InBiGaAlSb4 [Aem2] was studied in DFT-r2SCAN, where its D(E) averaged from about 0.4 eV below to about 0.4 eV above EF equals 0.197 states/eV per atom and its energy relative to the ordered I-4 structure equals -0.576 meV/atom.

GeSi9C2 [No. 8] ((010) plane strained biaxially by -3%) was studied in AM05, where its D(E) averaged from about 0.4 eV below to about 0.4 eV above EF equals 0.114 states/eV per atom.

Within DFT-PBE, cubic perovskite SrCoO3 [No. 221] (AFM stacking of FM (001) layers) is found to have a D(E) averaged from about 0.4 eV below to about 0.4 eV above EF of 0.749 states/eV per atom, a maximum spin magnetic moment on a single atom of 1.837 μB and an energy relative to the ferromagnetically initialized state of 90.14 meV per Co atom. In the lab, SrCoO3 (cubic perovskite, Pm-3m) shows an ordered moment of 2.1 μB (polycrystal, for Co, electrochemical synthesis).

intermetallic TiWSn4 [No. 43] ((001) plane strained biaxially by +3%) was studied in DFT-PBE, where its D(E) averaged from about 0.4 eV below to about 0.4 eV above EF equals 0.634 states/eV per atom, its elastic strain energy equals 21.93 meV/atom and its mean in-plane stress σ∥ (positive = tensile) equals 4.962 GPa.

Within DFT-PBE, AgCu11Al4 [P-4m2] (+1.5% biaxial strain in the (001) plane, other dimensions held) is found to have a D(E) averaged from about 0.4 eV below to about 0.4 eV above EF of 0.312 states/eV per atom and a mean in-plane stress σ∥ (positive = tensile) of 3.780 GPa.

Within DFT-PBE, simple cubic Sn (relaxed from R-3m) is found to have a D(E) averaged from about 0.4 eV below to about 0.4 eV above EF of 0.582 states/eV per atom.

Sc3C2F [No. 164] (17% unlike-species pairs, P3m1 ordering) was studied in DFT-r2SCAN, where its D(E) averaged from about 0.4 eV below to about 0.4 eV above EF equals 0.474 states/eV per atom and its relative energy vs. the P-3m1 ordering with 33% heteroatomic pairs equals 345.2 meV/atom.

ZrTi2N3 [Cmmm] was studied in DFT-PBE, where its D(E) averaged from about 0.4 eV below to about 0.4 eV above EF equals 0.407 states/eV per atom.

Within DFT-r2SCAN, PtPd2NiSi4 [Pm] (+3.38% shear strain between [001] and [010]) is found to have a D(E) averaged from about 0.4 eV below to about 0.4 eV above EF of 0.267 states/eV per atom.

Within DFT-r2SCAN, WTaSe4 (tungsten tantalum selenide) [No. 164] is found to have a D(E) averaged from about 0.4 eV below to about 0.4 eV above EF of 0.345 states/eV per atom.

Within DFT-r2SCAN, Pt2Re2S7Se [No. 156] is found to have a D(E) averaged from about 0.4 eV below to about 0.4 eV above EF of 0.665 states/eV per atom, a spin polarisation of the electronic states near the Fermi level of 11.44 % and a maximum spin magnetic moment on a single atom of 0.546 μB.

ZrTiN2 (zirconium titanium nitride) [No. 12] was studied in DFT-r2SCAN, where its D(E) averaged from about 0.4 eV below to about 0.4 eV above EF equals 0.392 states/eV per atom.